Simulation summary

When an O atom (bonded to 1 In and 3 Zn; 3.56 Å from the defect) (the lower in coupling of 2 such) at interstitial H (charge -1; as a hydroxyl; nearest metals Zn at 2.3 Å, Zn at 2.6 Å, In at 2.7 Å, In at 2.9 Å and In at 2.9 Å) in amorphous In-Ga-Zn oxide (In:Ga:Zn = 5:1:6) is calculated with HSE06 on r2SCAN geometries (remark: such values missed their lab check; a learned potential made the glass; it may ionize in a larger cell; metals trap two of the electrons, and in HSE06 such forms are almost never as stable as charge +1; includes a lasting rearrangement of the glass), the ¹⁷O quadrupole coupling C_Q (eQV_zz/h) is -2.03 MHz.